Computed values

When rhombohedral ZnMgO<sub>2</sub>(10-10) (space group R-3m) (slab thickness = 3.5 Å) is calculated with DFT (PBEsol), the ionization potential is 5.47 eV.
When vacancy-ordered double perovskite SnCs<sub>2</sub>Cl<sub>6</sub>(110) (slab thickness = 14.6 Å) is calculated with DFT (PBEsol), the ionization potential is 7.17 eV.
When a (001)-oriented slab of InCl (thickness ≈ 9 Å, Au substituted for the outermost In) is calculated with DFT (PBEsol), the ionization potential is 6.42 eV.
When orthorhombic Ta<sub>2</sub>O<sub>5</sub>(100) (space group Cmmm) (slab thickness = 7.7 Å) is calculated with DFT (PBE), the ionization potential is 6.45 eV.
We ran PBE+D3(BJ) on orthorhombic Ga<sub>2</sub>InN<sub>3</sub>(100) (space group Cmc2<sub>1</sub>) (slab thickness = 5.0 Å) and found that its ionization potential is 5.90 eV.
When orthorhombic RbC<sub>2</sub>N<sub>3</sub>(100) (space group Pbcm) (slab thickness = 8.6 Å) is calculated with HSE06@PBE, the ionization potential is 7.02 eV.
We ran HSEsol on I substituting for S (I<sub>S</sub>) (next to 1 Pt and 2 Zr) in a sheet of PtZrS<sub>2</sub>Se<sub>2</sub> (8.33% I doping) (remark: doubtful) and found that its ionization potential is 6.09 eV.
We ran DFT-LDA on CuPt-ordered AlGaAs<sub>2</sub>(11-20) (slab thickness = 8.0 Å) and found that its ionization potential is 5.31 eV.
We ran HSE06 hybrid DFT on a 2D sheet of orthorhombic HfTe<sub>5</sub> (space group Cmcm) (2L) (remark: doubtful: the step to a band edge, which was taken from another method's bands, may not hold here) and found that its ionization potential is 4.44 eV.
We ran DFT (PBE) on the (100) surface of TaVO5 (space group Pmn21) (3.8 Å film) and found that its ionization potential is 6.95 eV.
When rhombohedral HgCdSeTe(11-20) (space group R3m) (slab thickness = 6.7 Å) is calculated with PBE+D3, the ionization potential is 5.13 eV.
We ran HSE06@PBE on the (100) surface of InAlN2 (space group Pna21) (5.8 Å film) and found that its ionization potential is 6.20 eV.
We ran PBE0@PBE on the (001) surface of KNaTe (space group Pnma) (4.7 Å film) and found that its ionization potential is 4.10 eV.
We ran PBE0@PBE on a 2D sheet of 3R-InSe (2L) and found that its ionization potential is 6.32 eV.
When monoclinic Si<sub>3</sub>C<sub>2</sub>Ge(100) (space group C2) (slab thickness = 9.9 Å) is calculated with DFT (PBEsol), the ionization potential is 5.25 eV.
When monoclinic ZnLi<sub>2</sub>GeO<sub>4</sub>(010) (space group C2/m) (slab thickness = 5.8 Å) is calculated with DFT (PBEsol), the ionization potential is 6.28 eV.